PBE0-D3(BJ)/SMD//B3LYP-D4 gives the aqueous cleavage of the Si-O bond of SiF3-OSi(OH)3 (a cluster model of SiO2) by acid hydrolysis with H3O⁺ (1 further explicit water, etchant at 1 mol/L, associative path) (remark: this method missed its lab check; with so few waters the separated reactants lie too high, so the etchant seems too reactive) a relative Gibbs energy of the pre-reactive complex (25 °C, separated reactants as zero) of 25.4 kJ mol⁻¹, a Gibbs energy of activation Δ‡G for TS1 measured from the isolated reactants (formation of the Si-O bond, 25 °C) of 62.4 kJ mol⁻¹, a free energy of intermediate 1 (adduct) at 25 °C with respect to the separated reactants of 59.4 kJ mol⁻¹, a free energy at 25 °C of the second activated complex (2 hydrogen transfers) relative to the sum of the individual reactant free energies of 106.5 kJ mol⁻¹, a Gibbs free energy of the second intermediate (adduct) relative to the separated reactants at 25 °C of 78.2 kJ mol⁻¹ and a free energy of the third transition state (Si-O bond breaking) with respect to the isolated reactants at 25 °C of 78.9 kJ mol⁻¹.

DLPNO-CCSD(T)/CBS//B3LYP-D4 plus ωB97M-V/SMD solvation gives the aqueous-phase attack of the OH⁻ ion that cleaves the Si–N bond of SiF3-N(SiH3)2 (a cluster representing silicon nitride) (2 further explicit waters, etchant at 1 mol/L, associative path) (remark: this method missed its lab check) a relative Gibbs energy of the pre-reactive complex (25 °C, separated reactants as zero) of 37.5 kJ mol⁻¹, a G_rel of the intermediate (adduct, 25 °C, separated reactants as reference) of -85.2 kJ mol⁻¹, a relative Gibbs energy of TS2 at 25 °C (Si-N cleavage and 2 H transfers, separated reactants set to zero) of -2.0 kJ mol⁻¹ and a Gibbs free energy of the product complex relative to the separated reactants at 25 °C of -104.3 kJ mol⁻¹.

PBE0-D3(BJ)/SMD//B3LYP-D4 gives Ge–Si oxidation by H2O2(aq) in SiGe modeled as the GeH2(SiH3)-SiH3 cluster (no further explicit waters, etchant at 1 mol/L, one-step oxidation) (remark: this method missed its lab check) a relative Gibbs energy of the pre-reactive complex (25 °C, separated reactants as zero) of 25.8 kJ mol⁻¹, a G(TS) − G(separated reactants) at 25 °C for forming Ge-O and Si-O while breaking Ge-Si and O-O of 164.3 kJ mol⁻¹ and a Gibbs free energy of the product complex relative to the separated reactants at 25 °C of -389.9 kJ mol⁻¹.

DLPNO-CCSD(T)/CBS//B3LYP-D4 plus ωB97M-V/SMD solvation predicts that the aqueous cleavage of the Si-N bond of Si(OH)F2-NHSiH3 (a cluster model of silicon nitride) by HO2⁻ (keeping its O-O bond) (3 further explicit waters, etchant at 1 mol/L, associative path) (remark: this method missed its lab check) has a relative Gibbs energy of the pre-reactive complex (25 °C, separated reactants as zero) of -27.9 kJ mol⁻¹, a Gibbs energy of activation Δ‡G for TS1 measured from the isolated reactants (formation of the Si-O bond, 25 °C) of 17.0 kJ mol⁻¹, a free energy of intermediate 1 (adduct) at 25 °C with respect to the separated reactants of -28.5 kJ mol⁻¹, a Gibbs free energy of the second intermediate (adduct) relative to the separated reactants at 25 °C of 5.1 kJ mol⁻¹, a Gibbs energy ΔG of transition state 3 (hydrogen transfer step) with respect to infinitely separated reactants at 25 °C of 20.5 kJ mol⁻¹ and a ΔG(INT3, adduct) vs. separated reactants at 25 °C of 15.9 kJ mol⁻¹.

PBE0-D3(BJ)/SMD//B3LYP-D4 gives the aqueous cleavage of the Si-O bond of Si(OH)2-O in the ring Si(OH)2O(SiH2O) (a cluster model of strained SiO2) by HO2⁻ (keeping its O-O bond) (3 further explicit waters, etchant at 1 mol/L, associative path) (remark: this method missed its lab check) a relative Gibbs energy of the pre-reactive complex (25 °C, separated reactants as zero) of -28.0 kJ mol⁻¹, a Gibbs energy of activation Δ‡G for TS1 measured from the isolated reactants (formation of the Si-O bond, 25 °C) of 9.7 kJ mol⁻¹, a G_rel of the intermediate (adduct, 25 °C, separated reactants as reference) of -44.4 kJ mol⁻¹, a ΔG of TS2 vs. separated reactants (Si–O cleavage, 25 °C) of -39.4 kJ mol⁻¹ and a Gibbs free energy of the product complex relative to the separated reactants at 25 °C of -97.0 kJ mol⁻¹.

PBE0-D3(BJ)/SMD//B3LYP-D4 gives the wet-etch step in which aqueous HF2⁻ and NH4⁺ together break the Si-N bond of the SiCN model Si(CH3)3-NHSiH3 (3 further explicit waters, etchant at 1 mol/L, its parts already together, direct path with no adduct) (remark: this method missed its lab check) a relative Gibbs energy of the pre-reactive complex (25 °C, separated reactants as zero) of 23.9 kJ mol⁻¹, a G(TS) − G(separated reactants) at 25 °C for forming Si-F and breaking Si-N of 67.2 kJ mol⁻¹ and a Gibbs free energy of the product complex relative to the separated reactants at 25 °C of -8.4 kJ mol⁻¹.

ωB97M-V/C-PCM//B3LYP-D4 gives the aqueous cleavage of the Si-O bond of SiF-O at a bridgehead of the cage Si(OSiH2O)3SiH (a cluster model of SiO2) by HF2⁻ (3 further explicit waters, etchant at 1 mol/L, associative path) (remark: this method missed its lab check) a relative Gibbs energy of the pre-reactive complex (25 °C, separated reactants as zero) of 34.1 kJ mol⁻¹, a Gibbs energy of activation Δ‡G for TS1 measured from the isolated reactants (formation of the Si-F bond, 25 °C) of 49.3 kJ mol⁻¹, a G_rel of the intermediate (adduct, 25 °C, separated reactants as reference) of 15.9 kJ mol⁻¹, a relative Gibbs energy of TS2 (Si-O cleavage and H transfer, 25 °C, separated reactants = 0) of 42.7 kJ mol⁻¹ and a Gibbs free energy of the product complex relative to the separated reactants at 25 °C of -16.1 kJ mol⁻¹.

r²SCAN-D4/SMD//B3LYP-D4 predicts that the breaking of the Al-N bond in a cluster model of AlN, Al(OH)2(H2O)-NH2, on reaction with HBr in the aqueous phase (3 further explicit waters, etchant at 1 mol/L, its parts already together, a path on which the metal first binds the new group) (remark: this method missed its lab check; includes the metal's uptake of water; the metal may hold too few waters) has a relative Gibbs energy of the pre-reactive complex (25 °C, separated reactants as zero) of -23.9 kJ mol⁻¹, a ΔG at 25 °C from the separated reactants to the first transition state (Al–Br bond formation with hydrogen transfer) of -5.2 kJ mol⁻¹, a free energy at 25 °C of the intermediate with the bond unbroken and a new non-aqua ligand on the metal centre, relative to the isolated reactants of -3.7 kJ mol⁻¹, a ΔG of TS2 vs. separated reactants (Al–N cleavage, 25 °C) of 37.1 kJ mol⁻¹ and a Gibbs free energy of the product complex relative to the separated reactants at 25 °C of -16.2 kJ mol⁻¹.

ωB97M-V/C-PCM//B3LYP-D4 gives the aqueous cleavage of the Si-N bond of SiCl(OH)2-NHSiH3 (a cluster model of nitride with leftover Cl) by HF2⁻ (3 further explicit waters, etchant at 1 mol/L, associative path) (remark: this method missed its lab check) a relative Gibbs energy of the pre-reactive complex (25 °C, separated reactants as zero) of 2.5 kJ mol⁻¹, a G_rel of the intermediate (adduct, 25 °C, separated reactants as reference) of -12.4 kJ mol⁻¹, a ΔG of TS2 vs. separated reactants (Si–N cleavage, 25 °C) of 0.0 kJ mol⁻¹ and a Gibbs free energy of the product complex relative to the separated reactants at 25 °C of -60.0 kJ mol⁻¹.

r²SCAN-D4/SMD//B3LYP-D4 predicts that the aqueous cleavage of the Si-O bond of Si(OH)2F-OH by two HF (3 further explicit waters, etchant at 1 mol/L, its parts already together, associative path) (remark: this method missed its lab check) has a relative Gibbs energy of the pre-reactive complex (25 °C, separated reactants as zero) of 13.1 kJ mol⁻¹, a ΔG(separated reactants → TS1) for Si-F formation with 4 H transfers at 25 °C of 36.7 kJ mol⁻¹, a G_rel of the intermediate (adduct, 25 °C, separated reactants as reference) of 10.7 kJ mol⁻¹, a ΔG of TS2 vs. separated reactants (Si–O cleavage, 25 °C) of 23.2 kJ mol⁻¹ and a Gibbs free energy of the product complex relative to the separated reactants at 25 °C of -13.8 kJ mol⁻¹.

PBE0-D3(BJ)/SMD//B3LYP-D4 predicts that oxidation in aqueous solution of the Si-Si bond in SiH(OH)-Si on an edge of a ten-silicon-atom cage capped with H, mimicking a (100) face, by H2O2 together with HCl (3 further explicit waters, etchant at 1 mol/L, its parts already together, multistep oxidation) (remark: this method missed its lab check) has a relative Gibbs energy of the pre-reactive complex (25 °C, separated reactants as zero) of 12.8 kJ mol⁻¹, a G_rel of the intermediate (adduct, 25 °C, separated reactants as reference) of 55.9 kJ mol⁻¹, a G_rel of TS2 (Si–O formation, Si–Si and O–O scission, 2 × H transfer, 25 °C, zero at isolated reactants) of 94.8 kJ mol⁻¹ and a Gibbs free energy of the product complex relative to the separated reactants at 25 °C of -474.8 kJ mol⁻¹.

r²SCAN-D4/SMD//B3LYP-D4 predicts that the breaking of the Al-N bond in a cluster model of AlN, Al(OH)2(H2O)-NHAl(OH)2(H2O), on reaction with HBr in the aqueous phase (3 further explicit waters, etchant at 1 mol/L, its parts already together, a path on which the metal first binds the new group) (remark: this method missed its lab check; includes the metal's uptake of water; the metal may hold too few waters; forms with a further bridge, which can be much lower, were left out) has a relative Gibbs energy of the pre-reactive complex (25 °C, separated reactants as zero) of -44.0 kJ mol⁻¹, a Gibbs energy of activation Δ‡G for TS1 measured from the isolated reactants (formation of the Al-Br bond, 25 °C) of -8.4 kJ mol⁻¹, a free energy at 25 °C of the intermediate with the bond unbroken and a new non-aqua ligand on the metal centre, relative to the isolated reactants of -15.7 kJ mol⁻¹, a ΔG of TS2 vs. separated reactants (Al–N cleavage, 25 °C) of 31.6 kJ mol⁻¹ and a Gibbs free energy of the product complex relative to the separated reactants at 25 °C of -56.5 kJ mol⁻¹.

r²SCAN-D4/SMD//B3LYP-D4 gives the aqueous cleavage of the Si-O bond of Si(OH)2F-OSiH3 (a cluster model of SiO2) by F⁻ (4 further explicit waters, etchant at 1 mol/L, associative path) (remark: this method missed its lab check) a relative Gibbs energy of the pre-reactive complex (25 °C, separated reactants as zero) of -10.0 kJ mol⁻¹, a Gibbs energy of activation Δ‡G for TS1 measured from the isolated reactants (formation of the Si-F bond, 25 °C) of 10.1 kJ mol⁻¹, a G_rel of the intermediate (adduct, 25 °C, separated reactants as reference) of -7.1 kJ mol⁻¹, a ΔG of TS2 vs. separated reactants (Si–O cleavage, 25 °C) of 44.6 kJ mol⁻¹ and a Gibbs free energy of the product complex relative to the separated reactants at 25 °C of 10.0 kJ mol⁻¹.

r²SCAN-D4/SMD//B3LYP-D4 predicts that the aqueous cleavage of the Zr-O bond of Zr(OSiH3)2(OH)-OSiH3 (a cluster model of a silicate of Zr) by H3PO4 (3 further explicit waters, etchant at 1 mol/L, a path on which the metal first binds the new group) (remark: this method missed its lab check; includes the metal's uptake of water; the metal may hold too few waters; forms with a further bridge, which can be much lower, were left out) has a relative Gibbs energy of the pre-reactive complex (25 °C, separated reactants as zero) of -51.8 kJ mol⁻¹, a Gibbs energy of activation Δ‡G for TS1 measured from the isolated reactants (formation of the Zr-O bond, 25 °C) of -12.8 kJ mol⁻¹, a relative Gibbs energy of intermediate 1 (bond intact, new group other than H2O on the metal center, 25 °C, separated reactants = 0) of -69.0 kJ mol⁻¹, a ΔG of the second intermediate vs. separated reactants (bond intact, new ligand other than H2O on the metal, 25 °C) of -47.5 kJ mol⁻¹, a free energy of the third transition state (Zr-O bond breaking) with respect to the isolated reactants at 25 °C of -14.0 kJ mol⁻¹ and a Gibbs free energy of the product complex relative to the separated reactants at 25 °C of -43.1 kJ mol⁻¹.

ωB97M-V/C-PCM//B3LYP-D4 gives the aqueous cleavage of the Si-C bond of Si(OH)2F-CH2SiH3 (a cluster model of SiC or SiCO) by HF with H3O⁺ (3 further explicit waters, etchant at 1 mol/L, its parts already together, associative path) (remark: this method missed its lab check) a relative Gibbs energy of the pre-reactive complex (25 °C, separated reactants as zero) of 29.2 kJ mol⁻¹, a ΔG at 25 °C from the separated reactants to the first transition state (Si–F bond formation with hydrogen transfer) of 60.5 kJ mol⁻¹, a G_rel of the intermediate (adduct, 25 °C, separated reactants as reference) of 48.1 kJ mol⁻¹, a relative free energy of TS2 at 25 °C (Si-C cleavage and H transfer, separated reactants taken as zero) of 152.8 kJ mol⁻¹ and a Gibbs free energy of the product complex relative to the separated reactants at 25 °C of -58.1 kJ mol⁻¹.

r²SCAN-D4/SMD//B3LYP-D4 gives the aqueous-phase attack of the H2PO4⁻ ion that cleaves the Si–N bond of Si(NH2)2(OH)-NH2 (a cluster representing silicon nitride) (3 further explicit waters, etchant at 1 mol/L, associative path) (remark: this method missed its lab check) a relative Gibbs energy of the pre-reactive complex (25 °C, separated reactants as zero) of -5.2 kJ mol⁻¹, a Gibbs energy of activation Δ‡G for TS1 measured from the isolated reactants (formation of the Si-O bond, 25 °C) of 16.3 kJ mol⁻¹, a G_rel of the intermediate (adduct, 25 °C, separated reactants as reference) of -35.4 kJ mol⁻¹, a ΔG of TS2 vs. separated reactants (Si–N cleavage, 25 °C) of -18.7 kJ mol⁻¹ and a Gibbs free energy of the product complex relative to the separated reactants at 25 °C of -84.8 kJ mol⁻¹.